We ran dielectric-dependent range-separated hybrid r2SCAN on substitutional Cr on the Mo site with an adjacent H adatom in freestanding single-layer 2H-MoS₂ (remark: such values missed their lab check) and found that its (+1/0) CTL above the VBM is 0.72 eV, its donor ionization energy (+1/0) is 2.03 eV, its (+1/0) charge transition level relative to the vacuum level is -5.94 eV, its acceptor ionization energy (0/−1) is 2.13 eV, its (0/−1) CTL below the CBM is 0.63 eV and its (0/-1) charge transition level relative to the vacuum level is -4.53 eV. We ran r2SCAN-D4//ωB97X-D3(BJ) on the gas-phase dissociative electron attachment e⁻ + AlMe2(NiPr2) → AlMe2⁻ + NiPr2 (remark: not checked against measurements) and found that its 0 K thermochemical threshold energy is 2.95 eV.